Q: What does transition-state theory on r2SCAN+rVV10 give for the etch step (*Si)3CH + HF(g) → (*Si)3CF + H2(g) (HF replacing H) on 4H-SiC(000-1), with one H on each top C atom (0.98 nm² cell) (remark: this method missed its lab check on barriers; on the hexagonally stacked one of this polytype's two terraces)?
A: The log10 reaction rate (s⁻¹ per free site, from gas, 1 Torr, 25 °C) is -56.9, the log10 reaction rate (s⁻¹ per free site, from gas, 1 Torr, 250 °C) is -30.7, the log10 reaction rate (s⁻¹ per free site, from gas, 1 Torr, 600 °C) is -16.6, the log base 10 of the per-second reaction rate constant of the adsorbed species at 25 °C is -51.4 and the log base 10 of the per-second reaction rate constant of the adsorbed species at 250 °C is -24.0.

Q: What does G0W0@ωB97X-D3(BJ)//ωB97X-D3(BJ) give for gaseous OsMe2 (name: dimethylosmium) (remark: not checked against measurements)?
A: The ionization energy of occupied level 7, counted from the highest, degenerate levels grouped is 10.9 eV, the ionization energy of occupied level 8, counted from the highest, degenerate levels grouped is 11.3 eV, the ionization energy of occupied level 9, counted from the highest, degenerate levels grouped is 11.6 eV, the ionization energy of occupied level 10, counted from the highest, degenerate levels grouped is 14.2 eV, the ionization energy of occupied level 11, counted from the highest, degenerate levels grouped is 14.5 eV and the ionization energy of occupied level 12, counted from the highest, degenerate levels grouped is 22.1 eV.